First-principles data

| Compound | Case | Method | Remark | Result |
|---|---|---|---|---|
| reaction Rh(CH3NC(CH2)NCH3)* → Rh* + CH3NC(CH2)NCH3* on Si-terminated MnP-type RhSi(011) (axes b < a < c) | - | optB88-vdW//rev-vdW-DF2 | this method puts whole depositions too far uphill | ΔE_rxn (species adsorbed separately) 0.75 eV |
| the reaction SiN(C(CH3)(NCH3))(CH3)* → Me-amd* + Si* on Ni(111) | Me-amd: N,N'-dimethylacetamidinate | optB88-vdW//rev-vdW-DF2 | not checked against measurements | ΔE_rxn (species adsorbed separately) 0.12 eV |
| amorphous Ta2O5 with 4.7 OH/nm² | reaction O-H* + Ru(EtCp)2 → O-Ru(EtCp)* + EtCpH (Ru(EtCp)2 = bis(ethylcyclopentadienyl)ruthenium) at a full inhibitor layer of acetylacetone (enol) (bound by Hacac + OH* → C5H7O2* + H2O; 3.1 per nm²), less one molecule per cell,, 1.27 nm² supercell | optB88-vdW//r²SCAN+rVV10 | not checked against measurements; one patch of a glass that a learned potential made; the slab has a lower form | energy of the adsorbed products relative to the separated reactants -0.24 eV; ΔE_rxn (separated reactants → separated products) 1.34 eV |
| amorphous Si3N4 with 4.3 NH2 and 4.3 NH per nm² | reaction aniline → NHPh* + H* (by N-H scission, opening one of the surface's Si-N bonds), 1.16 nm² cell | HSE06-D3(BJ)//r²SCAN+rVV10 | not checked against measurements; its edge-sharing tetrahedra may be unusually reactive; one patch of a glass that a learned potential made; the slab has a lower form | energy of the adsorbed products relative to the separated reactants -0.81 eV |
| the reaction CHCHCCO* → CHCHC* + CO* on Ru(10-15) | - | rev-vdW-DF2 | not checked against measurements | ΔE_rxn (species adsorbed separately) -1.02 eV |
| clean Si0.5Ge0.5(001)-2×1, strained to the lattice of Si (−2.0%) | reaction B (adatom) + Si (top layer) → B (top layer) + Si (adatom) (an adatom's exchange into the top layer), 2.36 nm² cell | r²SCAN+rVV10 | not checked against measurements; one random arrangement of the alloy | reaction energy, E(products) − E(reactants) -0.36 eV; best-site reaction energy to the product, among the sites sampled -0.56 eV |
| transformation of surface-bound Ta(NH3)F into surface-bound Ta(NH2)(HF) on the nitrogen-terminated (10-11) face of epsilon-TaN | - | r²SCAN+rVV10//rev-vdW-DF2 | this method puts whole depositions too far uphill | ΔE_rxn (species adsorbed separately) 1.57 eV |
| reaction Al(CH3)2Cl* + TaF5* → Al(CH3)2ClF* + TaF4* on the Al-terminated Al3Ta(110) surface | - | rev-vdW-DF2 | this method puts whole depositions too far uphill | ΔE_rxn (species adsorbed separately) -0.35 eV |
| *CH3CH + *O → *CH2CH + *OH on Ir(111) | - | RPBE//rev-vdW-DF2 | not checked against measurements | ΔE_rxn (species adsorbed separately) 0.03 eV |
| otherwise clean Si(001)-2×1 | reaction BCl* → B* + Cl* (decomposition of an adsorbed fragment; the group's Cl moves to a surface Si atom that is two bonds from its site) bridging the two atoms of one dimer (Si and Si), 2.36 nm² cell | HSE06-D3(BJ)//r²SCAN+rVV10 | not checked against measurements | reaction energy, E(products) − E(reactants) 0.56 eV |
| amorphous hydrogenated silicon nitride (SiN:H) with 20 atomic percent hydrogen (simulation cell Si44N62H26) | reaction Si-H + H2 → Si-H + H2 of one molecule with one Si-H bond, search over bonds of this kind, lowest result | r²SCAN on r²SCAN+rVV10 geometries | the same calculation in r2SCAN+rVV10 missed its lab check on reaction energies; the glass is a bond-switching model; an exchange, so it measures only a rearrangement of the glass | ΔE_r (free gas + empty glass → reacted glass + free gaseous byproduct, < 0 if favorable) 0.00 eV |
| clean Cu(111) surface | reaction HfCp(NMe2)3 → C11H22HfN3* + H* (by C-H scission; HfCp(NMe2)3 = (cyclopentadienyl)tris(dimethylamido)hafnium) at a full inhibitor layer of 1,3-dimethylimidazol-2-ylidene (bound by IMe → C5H7N2* + ½ H2; 3.4 per nm²), less one molecule per cell,, 1.48 nm² supercell | rev-vdW-DF2//r²SCAN+rVV10 | not checked against measurements; a product has no bond to the surface, and might desorb; the inhibitors move aside, over an unknown barrier | energy of the adsorbed products relative to the separated reactants 0.64 eV |